[optB88-vdW//rev-vdW-DF2] the reaction SiH3OC(CH3)(CHC(CH3)(O))* → acac* + SiH3* on Ni(111), acac: acetylacetonate (remark: the same calculation in rev-vdW-DF2 missed its lab check; the path may rise further; it probably has a faster way to split; only an estimate, as no saddle converged): transition-state energy relative to the gas-phase reactant = -0.74 eV
[RPBE//rev-vdW-DF2] reaction HCl* → Cl* + H* on Si-terminated tetragonal MoSi2(112) precovered with 3.2 Cl per nm², 1.24 nm² cell (remark: any barrier to entering the layer is left out): transition-state energy relative to the gas-phase reactant = 0.41 eV
[r²SCAN+rVV10//rev-vdW-DF2] reaction Ru(EtCp)2* → Ru(cyclo[C(CH2CH3)CCHCHCH])(EtCp)* + H* on Ru(10-15) precovered with 1.2 (EtCp) per nm², 1.69 nm² cell (remark: the same calculation in rev-vdW-DF2 missed its lab check on clean surfaces' barriers): transition-state energy relative to the gas-phase reactant = -2.50 eV, difference in gas-referenced transition-state energy between the covered and clean surfaces (covered − clean) = 0.53 eV
[r²SCAN+rVV10//rev-vdW-DF2] decomposition of chemisorbed or physisorbed AlCl₂I to surface-bound AlClI and Cl on Al/Rh-terminated RhAl(110) (remark: the same calculation in rev-vdW-DF2 missed its lab check; the saddle has no imaginary mode on a rigid slab): transition-state energy relative to the gas-phase reactant = -2.67 eV
[RPBE//rev-vdW-DF2] reaction Al(C2H5)3* → Al(C2H5)2* + C2H5* on Al/Ni-terminated NiAl(110) precovered with 3.2 C2H5 per nm², 0.94 nm² cell (remark: the saddle has no imaginary mode on a rigid slab): transition-state energy relative to the gas-phase reactant = 1.42 eV, difference in gas-referenced transition-state energy between the covered and clean surfaces (covered − clean) = 0.99 eV
[RPBE//rev-vdW-DF2] reaction Cu(hfac)2* → Cu(hfac)* + hfac* on Al-terminated θ-CuAl2(001) precovered with 3.8 CH3 per nm², 1.83 nm² cell, hfac: hexafluoroacetylacetonate (remark: the saddle has no imaginary mode on a rigid slab; the surface itself rearranges; the search may have missed a lower arrangement of the layer): transition-state energy relative to the gas-phase reactant = -1.46 eV
[r²SCAN+rVV10//rev-vdW-DF2] ligand dissociation step Al[MeC(NiPr)2]Cl₂* → AlCl₂* + MeC(NiPr)2* on the Al/Co-terminated (110) facet of CoAl, iPr-amd: N,N'-diisopropylacetamidinate (remark: the same calculation in rev-vdW-DF2 missed its lab check; the slab's lower magnetic state isn't used): transition-state energy relative to the gas-phase reactant = -1.76 eV
[RPBE//rev-vdW-DF2] reaction Sc(acac)3* → Sc(acac)2* + acac* on Al/Sc-terminated Al3Sc(111), acac: acetylacetonate (remark: DFT didn't follow the whole path): transition-state energy relative to the gas-phase reactant = 0.96 eV